First-principles data

Within r2SCAN+SOC, Ca3YPt4Cd2 in C2 (remark: doubtful: it includes the strain energy of another functional's geometry) is found to have an energy relative to the composition-weighted average of Ca₂Pt₂Cd and Y₂Pt₂Cd in their Immm forms of -1.883 meV/atom.